| Crystal | Space group | Theory | Remark | Net magnetic moment [μB per atom] |
|---|---|---|---|---|
| ScMoSi | P-62m | r²SCAN | the magnetic order is undecided | 0.24 |
| Co1 Nb3 | Pm-3n, no. 223 | r²SCAN | the magnetic order is undecided | 0.00 |
| Ga2 O7 Sn2 | P2_1/c, no. 14 | r2SCAN+rVV10 | - | 0.00 |
| B1 C1 Th1 | P4_122, no. 91 | r²SCAN | - | 0.00 |
| Al2 Cd1 Ge1 N4 | I-42m, no. 121 | r²SCAN | - | 0.00 |
| K1 Ni1 O4 Sb1 | Cm, no. 8 | r2SCAN+U | - | 0.00 |
| Hf1 N5 Zr5 | C2/m, no. 12 | r2SCANh | - | 0.00 |
| Cu2 Ge1 Hg1 S3 Te1 | Cm, no. 8 | r²SCAN | - | 0.00 |